Compound, Symmetry, System, Theory, Number of unpaired electrons (q = +1), Number of unpaired electrons (q = 0), Number of unpaired electrons (q = -1)
ordered Sc0.5Al0.5N, "Pmc21, no. 26", "substitutional C impurity at the N site, 2a site at (0, 0.18, 0.56)", r²SCAN with HSE06 band edges, 2, 1, 0.00